Within ωB97X-D3(BJ), gaseous PbOF⁻ (singlet, anion of: fluorooxolead) is found to have a net Hirshfeld charge on the Pb atom of 0.15 e, a net Hirshfeld charge on the O atom of -0.67 e and a net Hirshfeld charge on the F atom of -0.48 e.

Within HSE06 ΔSCF on r2SCAN+rVV10 geometries, a C atom (bonded to 3 H and N; C-N 1.46 Å) of intact adsorbed Zr(NMe2)4 on amorphous Si3N4 with 4.3 NH2 and 4.3 NH per nm² (coverage 0.86 per nm²) (remark: not checked against measurements; one small patch, and a learned potential made the glass; the surface is metastable, as it has a lower form; partly dissociated, with a bond stretched by over 18%; a bond of the surface opens) is found to have a C 1s core-level shift relative to C bonded to 3 H and N in gas-phase Zr(NMe2)4 of -1.86 eV.

Within HSE06 ΔSCF on r2SCAN geometries, an O atom (neighbours Ga at 1.86 Å (which has 5 O), In at 2.01 Å (5 O), In at 2.21 Å (5 O)) in amorphous indium gallium oxide with an atomic In:Ga ratio of 1:2 (defect-free, quenched sample 2) (remark: not checked against measurements; a learned potential made the glass) is found to have an O 1s binding energy relative to the average for oxygen in the defect-free film of -0.31 eV.

Cl atom loss from gaseous TaOCl3 to form TaOCl2 was studied in B2GP-PLYP-D3(BJ)//ωB97X-D3(BJ) (remark: not checked against measurements), where its bond dissociation energy at 0 K equals 4.93 eV.

Within optB88-vdW//rev-vdW-DF2, cyclo[C(CH2CH3)(SiCl2)CHCHCHCH] adsorbed on Si-terminated NiSi2(111) (remark: the same calculation in rev-vdW-DF2 missed its lab check) is found to have a formation energy referenced to gas-phase CH4, SiH4, HCl and H2 of 3.92 eV.

InP (F-43m) (in tension along [210], other stresses relaxed) was studied in r²SCAN, where its transverse strain perpendicular to the loading direction and to [001] at 1% tensile strain equals -0.2 %, its transverse strain perpendicular to the loading direction and to [001] at 2.5% tensile strain equals -0.4 %, its transverse strain perpendicular to the loading direction and to [001] at 5% tensile strain equals -0.7 %, its transverse strain perpendicular to the loading direction and to [001] at 7.5% tensile strain equals -0.9 %, its transverse strain perpendicular to the loading direction and to [001] at 10% tensile strain equals -0.9 % and its transverse strain perpendicular to the loading direction and to [001] at 12.5% tensile strain equals -0.8 %.

Within r2SCAN on r2SCAN+rVV10 geometries, an N atom (bonded to H and 2 C, and to Cu of the surface) of intact adsorbed HNMe2 on clean Cu(111) surface (coverage 1.14 per nm²) is found to have a ground-state QTAIM charge of N of -1.16 e, a QTAIM charge of N in the presence of the core hole, including the hole's charge of -1.20 e and a ΔN_Bader of the adsorbate (core-hole state minus ground state, overestimates charge transfer) of 0.39.

Within RPBE//rev-vdW-DF2, atomic Si adsorbed on Si-terminated tetragonal WSi2(112) (remark: the same calculation in rev-vdW-DF2 missed its lab check) is found to have a formation energy (reference species: SiH4(g), H2(g)) of 0.05 eV.

Within binary-encounter-Bethe (BEB) theory on Hartree-Fock orbitals with an ωB97M-V threshold, gaseous TaCl (name: tantalum monochloride) (remark: not checked against measurements; its ionization threshold is unsure; Hartree-Fock's electronic state may differ from DFT's; a ground state's spin is unsure) is found to have a ⟨σ_ion v⟩ for Maxwellian electrons at kT_e = 2 eV of 7.7e-16 m³/s, a ⟨σ_ion v⟩ for Maxwellian electrons at kT_e = 3 eV of 4.3e-15 m³/s, a ⟨σ_ion v⟩ for Maxwellian electrons at kT_e = 5 eV of 2e-14 m³/s and a ⟨σ_ion v⟩ for Maxwellian electrons at kT_e = 10 eV of 8e-14 m³/s.

Within GGA-PBEsol, Al–vacancy pair on the Rh sublattice in RhAl (Pm-3m) (remark: the same calculation in r2SCAN missed its lab check on diffusion in compounds) is found to have an effective E_f of the defect in stoichiometric material at 300 °C of 3.86 eV.

H interstitial in an amorphous Ga-Zn mixed oxide (Ga:Zn = 1:2 by moles of metal) (mean over sites) was studied in HISS (remark: a learned potential made the glass; not checked against measurements; in r2SCAN it would probably ionise first at some sites), where its lowest barrier for a single H hop between metal atoms, charge state -1 equals 0.85 eV.

The reaction 1/2 Br2(g) → Br(surface) on clean TiN(100) surface after uptake of 2.8 Br atoms/nm² (0.71 nm² cell) was studied in r2SCAN+rVV10 (remark: not checked against measurements), where its mean ΔE_rxn from zero up to this coverage equals -2.40 eV and its coverage-averaged reaction energy, 1.4 nm⁻² → this coverage equals -2.27 eV.

Within rev-vdW-DF2//r2SCAN+rVV10, the etch step H2O2(g) → H2O (near the surface, with no covalent bond to it) + O (on the site's own Si and its neighbour Ge), with the surface's Si-Ge (the named bond) parted (the first reaction of H2O2 near the Si-Ge dimer bond of (*Ge)2(*GeH)SiH; Ge in place of three of the site's Si neighbours) on Si(100)-(2×1), with one H on each dimer atom (1.18 nm² cell) (remark: r2SCAN+rVV10 missed its lab check on barriers; another bond may react more easily) is found to have an intrinsic activation energy (relative to the adsorbed reactant) of 0.51 eV, a transition-state energy vs. reactants at infinite separation of 0.30 eV, a transition-state energy relative to the final state, ETS − EFS of 4.76 eV and an overall barrier (largest rise from any state to a later one) of 0.51 eV.

The reaction GeH4(g) → GeH3* + H* (dissociative adsorption; GeH3 goes to the Ge atom and H to the Si atom) at the two atoms of one dimer (bare Si and bare Ge) on clean Si(001)-2×1 (2.36 nm² cell) was studied in transition-state theory on HSE06-D3(BJ)//r2SCAN+rVV10 (remark: r2SCAN+rVV10 missed its lab check on barriers), where its log₁₀ of the first-order rate constant for reaction from the adsorbed state, in s⁻¹, at 800 °C equals 10.2 and its log₁₀ of the first-order rate constant for reaction from the adsorbed state, in s⁻¹, at 1000 °C equals 10.6.

the surface reaction BF(ads) → B(ads) + F(ads) on Mo(321) was studied in r2SCAN+rVV10//rev-vdW-DF2 (remark: not checked against measurements), where its reaction energy relative to isolated adsorbed species, without coadsorbate interactions equals -0.65 eV.

Within HISS, missing O atom near the interface of amorphous Al2O3 with amorphous InGaZnO4 (2.5 Å into the amorphous InGaZnO4 from interface 2, at a site bonded to 1 Ga + 2 In + 1 Zn) (remark: one site in one model; the glass itself may hold the carrier; a nearby site is lower; a lower state of another sort isn't counted; not converged with the cell's size; a lower structure may be missing; the same calculation in HSE06 missed its lab check) is found to have a trap energy ET − EV for the +2/0 transition, with respect to the a-InGaZnO4 valence band of 2.80 eV.

Within rev-vdW-DF2, SiF3N(CH3)2/IrSi(011), Si-terminated, axes b < a < c is found to have a ΔZPE of adsorption of 0.04 eV, a net Bader charge of the adsorbate of -0.05 e, a work function change upon adsorption at one adsorbate per 1.57 nm² of -0.67 eV and a top harmonic vibrational frequency of the adsorbed species of 3032 cm-1.

wurtzite AlN with Ca on 8.33% of the cation sites and Sn on 8.33% of the cation sites (stress-free, one quasi-random Al40Ca4Sn4N48 cell) was studied in HSE (remark: the same calculation in r2SCAN+rVV10 missed its lab check), where its thickness-mode electromechanical coupling coefficient kt² equals 7.4 %.

the second intermediate in the aqueous oxidation of the Si-P bond of SiH2(OH)-PH2 (a cluster model of phosphorus-doped silicon) by H2O2 (3 further explicit waters, etchant at 1 mol/L, multistep oxidation; at this point: adduct) was studied in B3LYP-D4/C-PCM, where its silicon–phosphorus separation along the bond to the leaving group equals 2.285 Å.

the gas-phase silylation GeCl4 + SiH2Cl2 → GeCl3SiHCl2 + HCl was studied in ωB97X-D3(BJ), where its entropy of reaction at 298 K and 1 bar equals 0.3 J/(mol K) and its reaction zero-point energy change ΔE_ZPE equals -5.6 kJ/mol.

Within B2GP-PLYP-D3(BJ)//ωB97X-D3(BJ), the gas-phase dissociative ionization e⁻ + Rh(acac)(C2H4) → Rh(C2H4)⁺ + acac + 2 e⁻ (acac: acetylacetonato) (remark: not checked against measurements) is found to have a thermochemical onset at 0 K of 10.74 eV.

the gas-phase dissociative ionization e⁻ + (CH2SiH3)2 → CH2SiH3⁺ (rearranged) + CH2SiH3 + 2 e⁻ (parent molecule: 1,4-disilabutane) was studied in CCSD(T)//ωB97X-D3(BJ) (remark: not checked against measurements), where its thermochemical onset at 0 K equals 10.51 eV.

Within ωB97M-V/SMD//B3LYP-D4, the aqueous cleavage of the Si-O bond of Si(NH2)3-OSiH3 (a cluster model of silicon oxynitride) by HF (3 further explicit waters, etchant at 1 mol/L, an alternative to the lowest path found, associative path) (remark: this method missed its lab check) is found to have an overall free-energy barrier ΔG‡ (25 °C, largest climb from the reactants or any earlier minimum) of 77.1 kJ/mol.

The reaction [C2H5S]* + HfCp(NMe2)3 → NMe2* + [C2H5S]Hf(C5H5)(NMe2)2 (HfCp(NMe2)3 = (cyclopentadienyl)tris(dimethylamido)hafnium) at a full inhibitor layer of ethanethiol (bound by EtSH + OH* → C2H5S* + H2O; 3.3 per nm²), less one molecule per cell, on a-HfO2 with an OH site density of 6.7 sites/nm² (1.19 nm² cell, gas at 10 Pa) was studied in transition-state theory on optB88-vdW//r2SCAN+rVV10 (remark: not checked against measurements; one patch of a glass that a learned potential made; the separated products may be too high; with estimated vibrations), where its Ea for desorption of the gaseous product (Arrhenius, 250 °C) equals 1.38 eV and its 250 °C desorption rate constant of the gaseous product, as log10(k/s⁻¹) equals 10.0.